Q: What does DFT (LDA) give for half-Heusler TiCoAs (at 12 GPa)?
A: The atomic volume is 13.1 Å³ per atom.

Q: What does DFT-PBEsol give for PdIn (R-3m)?
A: The atomic volume is 17.1 Å³ per atom.